First-principles data

With DFT-PBEsol, we obtain for NiSi (F-43m) (remark: doubtful: it includes the strain energy of another functional's geometry) a formation energy per atom of 0.27 eV atom⁻¹. In the lab, NiSi (Pnma) shows a formation enthalpy of -83.9 kJ/mol (298 K). Calculations on GeSi2O6 (C222) with DFT-r2SCAN yield a theoretical minimum direct band gap of 5.158 eV.